Calculated properties

methylated amorphous SiO2 (a model of SiOCH), with 2.8 Si-CH3 and 1.4 OH per nm², carrying the product of O-H* + Ru(dmbd)(CO)3 → O-Ru(CO)3(dmbd·H)*, reaction Ru(CO)3(dmbd·H)* + H2 → Ru(CO)2(dmbd·H)(H2)* + CO, 1.45 nm² of surface per supercell
functional: r²SCAN+rVV10
remark: one patch of a glass that a learned potential made; the saddle may be that of another motion; the slab may have a lower form
Ru-H distance at the transition state (a bond that the reaction forms): 2.80 Å
Ru-C distance at the transition state (a bond that the reaction breaks): 3.76 Å
lower bound on the transition state's imaginary frequency: 93 cm-1